According to DFT-PBEsol, MoTiN2 (R3m, #160) has a DOS within ~0.2 eV of EF of 0.538 states/eV per atom, a ⟨vF⟩ of 2.276 10⁵ m/s, a C11 of 212.9 GPa, a C12 of 209.8 GPa, a C13 of 250.5 GPa and a C33 of 403.1 GPa.
At the r2SCAN+SOC level, TiTaVAl5 (P4/mmm) shows a DOS within ~0.2 eV of EF of 0.377 states/eV per atom.
At the PW91 level, Cu3Au-type HfRh3 shows a DOS within ~0.2 eV of EF of 0.913 states/eV per atom and a ⟨vF⟩ of 4.209 10⁵ m/s.
According to DFT (LDA), RuCu2Al (F-43m, #216) (on the lattice of NiCu2Al) (remark: doubtful) has a DOS within ~0.2 eV of EF of 0.322 states/eV per atom.